Calculated properties

* GaF$_{3}$ (01$\bar{1}$2) with one GaF$_{3}$ unit added, reaction Ga(HCOO)3* → Ga(HCOO)3(g) at the added Ga atom (originally bonded to 6 F), A = 2.01 nm² per surface cell: r2SCAN+rVV10 (remark: not checked against measurements; a state is an ion pair, not a neutral adsorbed molecule; a state may be metastable) energy change on desorption of the etch product 3.55 eV
* HfF$_{4}$($\bar{1}$11) surface, reaction Hf(C2H5)3* + F* → Hf vacancy + HfF(C2H5)3(g) at a top Hf atom (originally bonded to 6 F), A = 1.78 nm² per surface cell: HSE06-D3(BJ)//r2SCAN+rVV10 (remark: not checked against measurements) energy change on desorption of the etch product 2.34 eV